At the rev-vdW-DF2 level, the reaction CHC(O)CHCO* + O* → CC(O)CHCO* + OH* on the Ru(10-11) surface (remark: not checked against measurements) shows a ΔrE for separately adsorbed species of 0.20 eV.